Calculated properties

β-Si3N4(0001) functionalized with NH2 at 6.0/nm² and NH at 6.0/nm², band of the symmetric N-H stretch of NH2 bonded to Si (2 modes per cell) at the reacting site after the step N-H* + Hf(NEtMe)4 → N-Hf(NEtMe)3* + HNEtMe, slab model with a cell area of 1.5 nm² by PBEsol (remark: such values missed their lab check in r2SCAN+rVV10; the product may have lower forms) → harmonic vibrational frequency (intensity-weighted average) 3393 1/cm
gaseous MoF2⁺, quartet, cation of: molybdenum difluoride by ωB97X-D3(BJ) → harmonic vibrational frequency of mode 1 of 3 (ascending order) 162 1/cm, harmonic vibrational frequency of mode 2 of 3 (ascending order) 775 1/cm, harmonic vibrational frequency of mode 3 of 3 (ascending order) 778 1/cm
low quartz (silicon(IV) oxide), Cu-N pair (Cu_{i}–N_{O}), charge +2, C1 symmetry, local vibrational mode: the only one, in a phonon gap by r2SCAN (remark: its lab check passed, but had no case like this) → mode frequency (harmonic) 958 1/cm, harmonic frequency ω with nitrogen-15 substituted for the defect's nitrogen-14 atom 937 1/cm
hydroxylated α-Al2O3(0001) (15.3 bridging OH/nm²), band of the O-H stretch of weakly hydrogen-bonded OH bonded to two Al and Hf (2 modes per cell) at the reacting site after the step O-H* + O-HfCl3* → (O)2HfCl2* + HCl (earlier: HfCl4 binds at O-H and loses Cl as HCl), slab model with a cell area of 1.4 nm² by r2SCAN+rVV10 (remark: such values missed their lab check in r2SCAN+rVV10; the product may have lower forms) → harmonic vibrational frequency (intensity-weighted average) 3675 1/cm, ω_harm (D in place of H) 2675 1/cm
wurtzite gallium mononitride, Mg-B pair (Mg_{Ga}–B_{Ga}), charge -1, C1 symmetry, local vibrational mode: the 2nd highest of 8 by r2SCAN (remark: may lie within the host's longitudinal optical band) → mode frequency (harmonic) 763 1/cm, harmonic local-mode frequency with boron-10 substituted for the defect's boron-11 atom 774 1/cm
Si(001)-(2×1):H surface, band of the Si-B stretch of BH2 bonded to two Si (mixed with the motion of the slab's own bonds; the lower in wavenumber of 2 such; one mode per cell) at the reacting site after the step BH3(g) + H* → BH2* + H2(g) (at a surface Si atom), slab model with a cell area of 2.4 nm² by r2SCAN+rVV10 (remark: the product may have lower forms) → harmonic normal-mode frequency 474 1/cm, ω_harm (D in place of H) 452 1/cm
gaseous HN3, name: hydrazoic acid by ωB97X-D3(BJ) → harmonic vibrational frequency of mode 1 of 6 (ascending order) 552 1/cm, harmonic vibrational frequency of mode 2 of 6 (ascending order) 634 1/cm, harmonic vibrational frequency of mode 3 of 6 (ascending order) 1212 1/cm, harmonic vibrational frequency of mode 4 of 6 (ascending order) 1322 1/cm, harmonic vibrational frequency of mode 5 of 6 (ascending order) 2331 1/cm, harmonic vibrational frequency of mode 6 of 6 (ascending order) 3532 1/cm
monoclinic zirconium(IV) oxide in P2_1/c, no. 14, Ta-C pair (Ta_{Zr}–C_{O}), charge -1, at a 4-fold site of O, C1 symmetry, local vibrational mode: the only one, mainly a stretch of Ta-C by PBEsol at r2SCAN's lattice (remark: its lab check passed, but had no case like this) → mode frequency (harmonic) 856 1/cm